## amorphous indium-gallium oxide (1:2 In:Ga), O atom (bonded to 1 In and 2 Ga; 3.38 Å from the defect) at an O vacancy (charge 0; the missing O was bonded to 1 In and 2 Ga; nearest metals In at 1.6 Å, Ga at 1.7 Å, Ga at 2.4 Å, Ga at 3.2 Å and Ga at 3.7 Å)
LAK on r²SCAN geometries results
remark: such values missed their lab check; a learned potential made the glass
¹⁷O quadrupolar coupling constant C_Q: 4.51 MHz

## amorphous Ga-Zn oxide (Ga:Zn = 2:1), O atom (bonded to 3 Ga; 2.88 Å from the defect) at an O vacancy holding one H (charge +1; as H on metal; the missing O was bonded to 2 Ga and 1 Zn; nearest metals Ga at 2.1 Å, Zn at 2.4 Å, Ga at 2.5 Å, Ga at 2.6 Å and Zn at 3.2 Å)
r2SCAN results
remark: such values missed their lab check; a learned potential made the glass
¹⁷O quadrupolar coupling constant C_Q: 4.53 MHz
quadrupolar asymmetry parameter ηQ: 0.17

## a-InGaZnO (In:Ga:Zn = 1:4:1), O atom (bonded to 3 Ga; 3.09 Å from the defect) at an O vacancy (charge 0; the missing O was bonded to 1 In, 1 Ga and 1 Zn; nearest metals Ga at 1.5 Å, In at 1.6 Å, Zn at 2.2 Å, Ga at 3.3 Å and Ga at 3.6 Å)
LAK on r²SCAN geometries results
remark: such values missed their lab check; a learned potential made the glass
¹⁷O quadrupolar coupling constant C_Q: 5.18 MHz

## a-InGaZnO (In:Ga:Zn = 3:2:1), O atom (bonded to 2 In and 1 Ga; 2.56 Å from the defect) at interstitial H (charge -1; as H on metal; nearest metals Ga at 1.6 Å, Zn at 1.8 Å, Ga at 2.9 Å, Ga at 3.2 Å and In at 3.4 Å)
LAK on r²SCAN geometries results
remark: such values missed their lab check; a learned potential made the glass; usually not the lowest form at this charge
¹⁷O quadrupolar coupling constant C_Q: 5.04 MHz

## amorphous Ga-Zn oxide (Ga:Zn = 5:1), O atom (bonded to 3 Ga; 2.97 Å from the defect) at an O vacancy holding one H (charge +1; as H on metal; the missing O was bonded to 3 Ga; nearest metals Ga at 1.9 Å, Ga at 2.0 Å, Ga at 2.3 Å, Ga at 3.4 Å and Ga at 3.4 Å)
LAK on r²SCAN geometries results
remark: such values missed their lab check; a learned potential made the glass
¹⁷O quadrupolar coupling constant C_Q: 3.40 MHz

## amorphous In-Ga-Zn oxide (In:Ga:Zn = 2:3:1), O atom (bonded to 1 In, 2 Ga and 1 Zn; to 2 In and 2 Zn without the defect; 2.87 Å from the defect) at interstitial H (charge -1; as H on metal; nearest metals Zn at 1.7 Å, Zn at 2.0 Å, In at 2.4 Å, In at 2.8 Å and Ga at 3.6 Å)
r2SCAN results
remark: such values missed their lab check; a learned potential made the glass; usually not the lowest form at this charge; includes a lasting rearrangement of the glass
¹⁷O quadrupolar coupling constant C_Q: 3.85 MHz
quadrupolar asymmetry parameter ηQ: 0.66

## amorphous indium-zinc oxide (5:1 In:Zn), O atom (bonded to 3 In; 3.05 Å from the defect) at interstitial H (charge -1; as H on metal; nearest metals In at 1.8 Å, In at 2.3 Å, In at 2.4 Å, In at 3.6 Å and In at 3.7 Å)
r2SCAN results
remark: such values missed their lab check; a learned potential made the glass; usually not the lowest form at this charge; includes a lasting rearrangement of the glass
¹⁷O quadrupolar coupling constant C_Q: 4.92 MHz
quadrupolar asymmetry parameter ηQ: 0.72

## a-InGaZnO (In:Ga:Zn = 3:1:1), O atom (bonded to 3 In and 1 Zn; 3.05 Å from the defect) at an O vacancy with one H 2.2 Å away (charge -1; as H on metal; the missing O was bonded to 2 In and 1 Zn; the metals nearest to the vacant site are In at 1.6 Å, Zn at 1.7 Å, In at 2.4 Å, Ga at 3.3 Å and In at 3.5 Å)
LAK on r²SCAN geometries results
remark: such values missed their lab check; a learned potential made the glass; it may ionize in a larger cell; metals trap two of the electrons, and in HSE06 such forms are almost never as stable as charge +1
¹⁷O quadrupolar coupling constant C_Q: -3.23 MHz

## amorphous In-Ga-Zn oxide (In:Ga:Zn = 1:2:1), O atom (bonded to 2 Ga and 1 Zn; to 3 Ga and 1 Zn without the defect; 3.47 Å from the defect) at an O vacancy with one H 3.3 Å away (charge -1; as H on metal; the missing O was bonded to 2 Ga and 1 Zn; the metals nearest to the vacant site are In at 1.5 Å, Ga at 1.8 Å, Zn at 2.1 Å, In at 3.2 Å and Ga at 3.3 Å)
HSE06 on r²SCAN geometries results
remark: such values missed their lab check; a learned potential made the glass; metals trap two of the electrons, and in HSE06 such forms are almost never as stable as charge +1
¹⁷O quadrupolar coupling constant C_Q: 4.05 MHz

## amorphous indium-gallium oxide (2:1 In:Ga), O atom (bonded to 1 In and 2 Ga; 3.02 Å from the defect) at an O vacancy holding one H (charge +1; as H on metal; the missing O was bonded to 2 In and 2 Ga; nearest metals Ga at 2.0 Å, In at 2.0 Å, In at 2.2 Å, Ga at 2.5 Å and Ga at 3.7 Å)
LAK on r²SCAN geometries results
remark: such values missed their lab check; a learned potential made the glass
¹⁷O quadrupolar coupling constant C_Q: 3.44 MHz

## amorphous indium-zinc oxide (1:2 In:Zn), O atom (bonded to 1 In and 3 Zn; 3.23 Å from the defect) at an O vacancy (charge +2; the missing O was bonded to 1 In and 3 Zn; nearest metals Zn at 1.9 Å, Zn at 2.3 Å, In at 2.3 Å, Zn at 2.6 Å and Zn at 2.9 Å)
LAK on r²SCAN geometries results
remark: such values missed their lab check; a learned potential made the glass
¹⁷O quadrupolar coupling constant C_Q: 3.29 MHz

## amorphous In-Ga-Zn oxide (In:Ga:Zn = 2:1:3), O atom (neighbours In at 2.15 Å (which has 6 O), In at 2.15 Å (6 O), In at 2.18 Å (5 O), In at 2.19 Å (5 O); 2.98 Å from the defect) at an O vacancy holding one H (charge +1; as H on metal; the missing O was bonded to 2 In and 2 Zn; nearest metals Zn at 2.0 Å, In at 2.3 Å, In at 2.3 Å, Zn at 3.0 Å and Zn at 3.1 Å)
HSE06 on r²SCAN geometries results
remark: such values missed their lab check; a learned potential made the glass
¹⁷O quadrupolar coupling constant C_Q: 2.03 MHz
quadrupolar asymmetry parameter ηQ: 0.71

## amorphous indium-gallium oxide (3:1 In:Ga), O atom (bonded to 4 In at 2.13 to 2.30 Å), defect-free quenched configuration #5
r²SCAN with semicore states results
remark: such values missed their lab check; a learned potential made the glass
¹⁷O quadrupolar coupling constant C_Q: -2.28 MHz

## amorphous gallium-zinc oxide (1:1 Ga:Zn), O atom (bonded to 2 Ga and 1 Zn; 2.57 Å from the defect) at an O vacancy with one H 2.2 Å away (charge -1; as H on metal; the missing O was bonded to 2 Ga and 2 Zn; the metals nearest to the vacant site are Ga at 1.4 Å, Ga at 1.6 Å, Zn at 2.1 Å, Zn at 2.6 Å and Zn at 2.7 Å)
HSE06 on r²SCAN geometries results
remark: such values missed their lab check; a learned potential made the glass; metals trap two of the electrons
¹⁷O quadrupolar coupling constant C_Q: 5.06 MHz

## a-InGaZnO (In:Ga:Zn = 2:1:2), O atom (bonded to 1 In, 2 Ga and 1 Zn; 2.93 Å from the defect) at an O vacancy holding two H (charge +2; as one H on metal and a hydroxyl; the missing O was bonded to 1 In, 1 Ga and 1 Zn; nearest metals Ga at 1.7 Å, In at 2.3 Å, Zn at 2.4 Å, In at 3.3 Å and Zn at 3.4 Å)
r2SCAN results
remark: such values missed their lab check; a learned potential made the glass
¹⁷O quadrupolar coupling constant C_Q: 1.41 MHz
quadrupolar asymmetry parameter ηQ: 0.52

## amorphous indium-zinc oxide (1:5 In:Zn), O atom (bonded to 1 In and 3 Zn; 4.00 Å from the defect) at interstitial H (charge -1; as a hydroxyl; nearest metals Zn at 2.3 Å, Zn at 2.5 Å, Zn at 2.5 Å, Zn at 2.5 Å and In at 2.8 Å)
r2SCAN results
remark: such values missed their lab check; a learned potential made the glass; it may ionize in a larger cell; metals trap two of the electrons, and in HSE06 such forms are almost never as stable as charge +1; includes a lasting rearrangement of the glass
¹⁷O quadrupolar coupling constant C_Q: -1.85 MHz
quadrupolar asymmetry parameter ηQ: 0.76

## amorphous In-Ga-Zn oxide (In:Ga:Zn = 1:3:6), O atom (bonded to 1 Ga and 3 Zn; 3.60 Å from the defect) at interstitial H (charge +1; as a hydroxyl; nearest metals Zn at 2.3 Å, Ga at 2.5 Å, Ga at 2.6 Å, Zn at 2.7 Å and Ga at 3.1 Å)
r2SCAN results
remark: such values missed their lab check; a learned potential made the glass
¹⁷O quadrupolar coupling constant C_Q: -2.18 MHz
quadrupolar asymmetry parameter ηQ: 0.85

## amorphous InGaZnO4 (cooled at 3 K/ps), O atom (bonded to 1 In and 3 Zn at 1.97 to 2.08 Å), defect-free, quenched sample 6
r²SCAN with semicore states results
remark: such values missed their lab check; a learned potential made the glass
¹⁷O quadrupolar coupling constant C_Q: -2.57 MHz

## amorphous indium-gallium oxide (1:1 In:Ga), O atom (bonded to 2 In and 1 Ga; to 2 In and 2 Ga without the defect; 2.74 Å from the defect) at an O vacancy (charge +2; the missing O was bonded to 3 In and 1 Ga; nearest metals In at 2.3 Å, Ga at 2.4 Å, In at 2.6 Å, In at 2.8 Å and In at 3.8 Å)
HSE06 on r²SCAN geometries results
remark: such values missed their lab check; a learned potential made the glass
¹⁷O quadrupolar coupling constant C_Q: 5.87 MHz

## amorphous indium-gallium oxide (1:5 In:Ga), O atom (bonded to 3 Ga at 1.83 to 2.17 Å), defect-free quenched configuration #4
LAK on r²SCAN geometries results
remark: such values missed their lab check; a learned potential made the glass
¹⁷O quadrupolar coupling constant C_Q: 4.41 MHz

## amorphous In-Ga-Zn oxide (In:Ga:Zn = 5:1:3), O atom (bonded to 4 In; 3.38 Å from the defect) at an O vacancy with one H 3.8 Å away (charge -1; as H on metal; the missing O was bonded to 1 Ga and 2 Zn; the metals nearest to the vacant site are In at 1.6 Å, In at 1.8 Å, Zn at 1.9 Å, Zn at 3.5 Å and In at 3.6 Å)
HSE06 on r²SCAN geometries results
remark: such values missed their lab check; a learned potential made the glass; it may ionize in a larger cell; metals trap two of the electrons, and in HSE06 such forms are almost never as stable as charge +1
¹⁷O quadrupolar coupling constant C_Q: 1.37 MHz

## amorphous In-Ga-Zn oxide (In:Ga:Zn = 1:1:4), O atom (bonded to 1 In, 1 Ga and 1 Zn; 2.79 Å from the defect) at interstitial H (charge -1; as a hydroxyl; nearest metals Ga at 2.5 Å, Zn at 2.6 Å, Zn at 2.6 Å, Zn at 2.9 Å and Ga at 2.9 Å)
HSE06 on r²SCAN geometries results
remark: such values missed their lab check; a learned potential made the glass; it may ionize in a larger cell; metals trap two of the electrons, and in HSE06 such forms are almost never as stable as charge +1; the sign means little, as η is near 1
¹⁷O quadrupolar coupling constant C_Q: 3.64 MHz

## a-InGaZnO (In:Ga:Zn = 5:1:6), O atom (bonded to 1 Ga and 3 Zn; 3.34 Å from the defect) at an O vacancy with one H 2.7 Å away (charge -1; as H on metal; the missing O was bonded to 1 In, 1 Ga and 1 Zn; the metals nearest to the vacant site are Ga at 1.6 Å, Zn at 1.7 Å, In at 2.3 Å, Zn at 3.2 Å and Zn at 3.7 Å)
LAK on r²SCAN geometries results
remark: such values missed their lab check; a learned potential made the glass; it may ionize in a larger cell; metals trap two of the electrons, and in HSE06 such forms are almost never as stable as charge +1
¹⁷O quadrupolar coupling constant C_Q: -2.72 MHz

## a-InGaZnO (In:Ga:Zn = 4:1:1), O atom (bonded to 3 In and 1 Zn; 3.23 Å from the defect) at an O vacancy holding one H (charge -1; as H on metal; the missing O was bonded to 3 In; nearest metals In at 2.0 Å, In at 2.1 Å, In at 2.3 Å, In at 3.1 Å and In at 3.3 Å)
LAK on r²SCAN geometries results
remark: such values missed their lab check; a learned potential made the glass; metals trap two of the electrons, and in HSE06 such forms are almost never as stable as charge +1; includes a lasting rearrangement of the glass
¹⁷O quadrupolar coupling constant C_Q: -2.35 MHz

## amorphous gallium-zinc oxide (1:5 Ga:Zn), O atom (bonded to 4 Zn; 2.82 Å from the defect) at an O vacancy (charge 0; the missing O was bonded to 1 Ga and 2 Zn; nearest metals Zn at 1.6 Å, Zn at 1.6 Å, Ga at 1.6 Å, Zn at 3.2 Å and Zn at 3.4 Å)
r2SCAN results
remark: such values missed their lab check; a learned potential made the glass
¹⁷O quadrupolar coupling constant C_Q: 2.18 MHz
quadrupolar asymmetry parameter ηQ: 0.85

## amorphous indium-zinc oxide (1:3 In:Zn), O atom (bonded to 2 In and 2 Zn; 3.15 Å from the defect) (the lower in coupling of 2 such) at an O vacancy holding one H (charge -1; as H on metal; the missing O was bonded to 2 In and 1 Zn; nearest metals Zn at 1.9 Å, In at 2.1 Å, In at 2.2 Å, Zn at 2.6 Å and Zn at 2.9 Å)
LAK on r²SCAN geometries results
remark: such values missed their lab check; a learned potential made the glass; it may ionize in a larger cell; metals trap two of the electrons, and in HSE06 such forms are almost never as stable as charge +1
¹⁷O quadrupolar coupling constant C_Q: 1.79 MHz

## a-InGaZnO (In:Ga:Zn = 10:1:1), O atom (bonded to 3 In at 2.06 to 2.11 Å), defect-free quenched configuration #5
LAK on r²SCAN geometries results
remark: such values missed their lab check; a learned potential made the glass
¹⁷O quadrupolar coupling constant C_Q: 3.65 MHz

## amorphous In2O3, O atom (bonded to 3 In at 2.06 to 2.22 Å), defect-free, quenched sample 7
LAK on r²SCAN geometries results
remark: such values missed their lab check; a learned potential made the glass
¹⁷O quadrupolar coupling constant C_Q: -1.28 MHz